DFT results

We ran HSE06 on the SrAu$_{6}$Ge (11-20) surface (R-3m) (film thickness 6.9 Å) (remark: doubtful: it includes the strain energy of another functional's geometry) and found that its surface energy is 0.67 J/m2.

We ran rev-vdW-DF2 on the (10-10) surface of NbW2 (P-3m1) (7.8 Å film) and found that its surface energy is 3.65 J/m2.

When the MgHg$_{2}$Te$_{3}$ (010) surface (Cc) (film thickness 13.7 Å) is calculated with MS-B86bl (remark: doubtful: it includes the strain energy of another functional's geometry), the surface energy is 0.16 J/m2.

We ran HSE06 on the SrPd$_{2}$Al (010) surface (Pmmn) (film thickness 13.8 Å) (remark: doubtful: it includes the strain energy of another functional's geometry) and found that its surface energy is 1.03 J/m2.

We ran HSE06 on the (100) surface of Ga2BN3 (Imm2) (5.9 Å film) (remark: doubtful: it includes the strain energy of another functional's geometry) and found that its surface energy is 1.46 J/m2.

When the Sc$_{3}$CuZn$_{3}$Si$_{2}$ (10-10) surface (P-62m) (film thickness 5.5 Å) is calculated with r2SCAN+D3(BJ), the surface energy is 2.05 J/m2.

When the (10-10) surface of LaNi3Si2 (P63/mmc) (3.4 Å film) is calculated with SevenNet-l3i5 (machine-learned potential), the surface energy is 1.39 J/m2.

We ran BEEF-vdW on the (100) surface of Cd2Hg2ZnTe5 (I-4m2) (6.8 Å film) (remark: doubtful: it includes the strain energy of another functional's geometry) and found that its surface energy is 0.23 J/m2.